Calculated properties

Formula & Space group & Method & Static dielectric constant \\
\hline
VCrO$_{4}$-III & - & r2SCAN+U, with HSE06's ε∞ & 9 \\
Cd$_{2}$Mg$_{2}$TeSe$_{3}$ & C2 & HSEsol & 8 \\
SrAgO2 & C2/m & DFT-HSE06 & 14 \\
W3As2O12 & P21/c & DFT-HSE06 & 8 \\
inverse trirutile WCr$_{2}$O$_{6}$ & P4$_{2}$/mnm & r2SCAN+U+rVV10, with HSE06's ε∞ & 18 \\
Nb$_{6}$Mg$_{3}$O$_{11}$ & P$\bar{3}$m1 & DFT-r2SCAN & 13 \\
Ag$_{2}$S$_{3}$ & Fdd2 & HSEsol & 7 \\
La3O3Se & R-3 & DFT-r2SCAN & 20 \\
NbScCa$_{2}$O$_{6}$ & P2$_{1}$/c & DFT-HSE06 & 36 \\
olivine-type Mg$_{2}$SiSe$_{4}$ & - & DFT-HSE06 & 10 \\
BeGeP2 & I-42d & r2SCANh & 10 \\
InSr$_{2}$LiB$_{4}$O$_{10}$ & P2$_{1}$/c & r2SCANh & 9 \\